Computed values

compound & theory & hole mass (harmonic mean over directions) [m_e] \\
\hline
anti-K2NiF4-type Ca$_4$Sb$_2$O & DFT-LDA & 0.244 \\